At the PBEsol level, the (100) surface of Cd5S3SeTe (Imm2) (6.4 Å film) shows an E_vac − E_CBM of 4.16 eV. At the HSE06 level, a (100) slab of orthorhombic Ca2 Mg1 Pt2 (Immm) (6.4 Å thick film) shows a density of states N(E) averaged over approximately E_F ± 0.2 eV of 0.358 states/eV per atom. According to HSE06, a (100) slab of tetragonal Ge2 Mg1 Ru2 (I4/mmm) (6.3 Å thick film) has a density of states N(E) averaged over approximately E_F ± 0.2 eV of 0.299 states/eV per atom. At the r2SCAN level, monoclinic Al2 In2 S1 Se3 (Cm) shows a theoretical band gap of 0.00 eV. According to r2SCAN, a (100) slab of tetragonal Al3 In2 Sb5 (I-4m2) (6.7 Å thick film) has an E_vac − E_CBM of 4.70 eV. According to PBEsol, Mo_Ta^{0} (site 1 of 3) in trigonal C2 Mo1 Ta3 (P3m1) (24-site supercell) has a density of states N(E) averaged over approximately E_F ± 0.4 eV of 0.364 states/eV per atom. At the LAK level, V_N^{0} in rock-salt scandium mononitride (32-site supercell) shows a density of states N(E) averaged over approximately E_F ± 0.4 eV of 0.100 states/eV per atom. According to HSE06, Au_Rh in tetragonal Ga5 Rh1 Sc1 (P4/mmm) (on 1 of 4 sublattice sites) has a density of states N(E) averaged over approximately E_F ± 0.4 eV of 0.255 states/eV per atom. According to HSE06, a (110) thin film of Ga1 Mg1 Ni2 (thickness ≈ 8 Å, In substituted for the outermost Ga) has a theoretical band gap of 0.00 eV. According to LDA, a freestanding sheet of monoclinic Ga2 S1 Se1 (Pm) (2 layers thick) has an E_vac − E_CBM of 4.09 eV. At the r2SCAN+SOC level, As_Si in tetragonal Ba1 Rh4 Si4 (I4/m) (on 1 of 12 sublattice sites) (remark: doubtful: it includes the strain energy of another functional's geometry) shows a substitutional energy of 0.64 eV. At the HSE06 level, a (010) slab of orthorhombic B1 Rh2 (Pnma) (5.7 Å thick film) shows a theoretical band gap of 0.00 eV. According to r2SCAN, a (10-10) slab of hexagonal Cr1 P1 Pd1 (P-62m) (21.9 Å thick film) has a net magnetization of 1.08 Bohr magnetons per atom. At the r2SCAN level, the (10-10) surface of Ti3Mo3Ge2Si (P-62m) (12.0 Å film) shows a mean distance to the closest neighbouring atom of 2.530 Å, a vertical distance between the film's topmost and bottommost nuclei of 10.27 Å and a shortest nearest-neighbor distance of 2.417 Å. At the r2SCAN level, Pb_Bi in trigonal Bi2 Pd1 Sn6 (P31m) (on 1 of 6 sublattice sites) shows a density of states N(E) averaged over approximately E_F ± 0.4 eV of 0.424 states/eV per atom. According to PBEsol, the (100) surface of Ga4GeSb2Te (I-42m) (6.0 Å film) has a theoretical lowest direct band-gap energy E_dir of 0.164 eV.